Computed values

| compound | case | method | remark | result |
|---|---|---|---|---|
| non-crystalline SiO2 | one triplet O2 molecule, one cell, at the bottleneck, ring composition Si9O9, d(center–nearest atom, pristine glass) = 2.66 Å, contact d_min(O···O) = 2.73 Å | r2SCAN on r2SCAN+rVV10 geometries | not checked against measurements; a learned potential made the glass; the search can miss sites where the gas takes an electron or reacts | permeation barrier (highest point on the lowest-barrier path through the glass, relative to the free gas) 0.11 eV; diffusion barrier (highest point on the lowest-barrier path through the glass, relative to the lowest-energy site) 0.18 eV |
| low-k organosilicate glass (SiCOH) with a 2:3 CH3:Si ratio (Si27C18O45H54 supercell) | one Ne atom, at the bottleneck of one cell, in a ring of 13 Si and 13 O atoms, centered 1.42 Å from the nearest atom of the unperturbed glass, shortest contact Ne–H 2.31 Å | PBE0-D3(BJ) on r2SCAN+rVV10 geometries | not checked against measurements; the glass is a bond-switching model | permeation barrier (highest point on the lowest-barrier path through the glass, relative to the free gas) 0.21 eV; diffusion barrier (highest point on the lowest-barrier path through the glass, relative to the lowest-energy site) 0.31 eV |
| hydrogenated amorphous silicon nitride (SiN:H) with 20% H (modelled as Si44N62H26) | one HF molecule | PBE0-D3(BJ) on r2SCAN+rVV10 geometries | not checked against measurements; the glass is a bond-switching model; for the intact gas, which may also react with the glass; may be too low, as a cell with no path isn't counted; in some cells one of the path's saddles is unconfirmed, so the barrier may be too low | median percolation barrier for permeation through 3 glass cells, each measured from the free gas 0.28 eV; energy barrier for diffusion along the easiest path through the glass (highest point minus lowest-energy site, median of 3 supercells) 0.96 eV |